Calculated properties

Sc3Au2AlZn3 [Cm] was studied in HISS+SOC (remark: doubtful: it includes the strain energy of another functional's geometry), where its energy of mixing ΔE_mix (reference states: Sc3Au2Zn4 and Sc3Au2Al4, both in space group C2/m) equals -13.10 meV/atom.